Calculated properties

Formula, Symmetry, Case, Method, Frequency below which phonons contribute 50% of κ_L [cm^-1], Frequency below which phonons contribute 90% of κ_L [cm^-1]
monoclinic Ba3Al2P4, "C2/c, no. 15", 600 K, r²SCAN+rVV10, 33, 131
LiMgAlF6, P321, at 300 K, r2SCAN, 80, 186
monoclinic AuGaS2, "Cc, no. 9", 600 K, r2SCAN, 28, 95
rhombohedral Cu3Mg2SbO6, "R-3c, no. 167", 300 K, r2SCAN, 66, 221